Simulation summary

SCAN+rVV10 run on C42H24N16Te2 [No. 2] finished: ΔHf = 0.2 eV atom⁻¹
r2SCAN+D3(BJ) run on Zr2TaS5Te [Cm], +0.5% biaxial strain in the (001) plane finished: lattice parameter a = 18.86 Å, cell parameter along the b axis = 3.606 Å, c-axis lattice parameter = 6.197 Å, density ρ = 5.133 g/cm^3, average nearest-neighbor distance = 2.543 Å, shortest center-to-vertex distance in the Te coordination polyhedron = 2.884 Å
PBEsol run on Au2SnSb2 [No. 166], -3% biaxial strain in the (0001) plane finished: DOS near EF (about ±0.2 eV) = 0.471 states/eV per atom, strain energy per atom = 4.489 meV per atom, average in-plane stress (tensile positive) = -1.110 GPa
PBEsol run on Ca2Ir2Al [No. 71], +1.5% uniaxial strain along [001] finished: average volume per atom = 20 Å³ per atom
SevenNet-l3i5 (machine-learned potential) run on Ti2FePt [No. 123] (remark: doubtful: it relaxed to a cell whose proportions differ from the given one's by over 8%) finished: C44 = 55.92 GPa, ν (Hill average) = 0.378, polycrystalline longitudinal elastic wave velocity vl = 4.672 km s⁻¹, speed of sound (shear waves, polycrystal) = 2.068 km s⁻¹, θD from elastic constants = 285.8 K
HSE06 run on FeB-type titanium monoboride, +2.4% biaxial strain in the (010) plane, other dimensions held finished: DOS near EF (about ±0.2 eV) = 0.355 states/eV per atom, strain energy per atom = 20.80 meV per atom, average in-plane stress (tensile positive) = 12.48 GPa
HSE06+D3(BJ) run on C2H8IN [No. 12] (remark: without LO-TO splitting) finished: top zone-centre optical mode = 3177 cm⁻¹
HSE06 run on Sc4P2SbAsO16 [No. 71] finished: computed minimum direct band gap = 2.747 eV, median photon energy hν for optical transitions = 10.74 eV
MACE-MPA-0 (machine-learned potential) run on Co5Ni2Si2Ge2 [P3m1] finished: Voigt–Reuss–Hill shear modulus = 59.72 GPa, E_VRH = 161.4 GPa, C11 = 300.4 GPa, C12 = 187.9 GPa, C13 = 97.75 GPa, C33 = 281.0 GPa
r²SCAN run on MgCd2Sc6Al3 [C2/m], on the lattice of MgCd2Sc6In3 finished: θD from elastic constants = 358.1 K
r²SCAN run on MgRh2CoC [No. 123] finished: average volume per atom = 12 Å³ per atom
revPBE0 run on Cd2ZnTe3 [P3m1] finished: computed minimum direct band gap = 2.416 eV